DFT results

1. Ca3SeO6 [R-3]: MACE-MPA-0+D3(BJ) (machine-learned potential) formation energy -2.43 eV per atom
2. Zr2AgGa [Fm-3m]: DFT (PBEsol) formation energy -0.33 eV per atom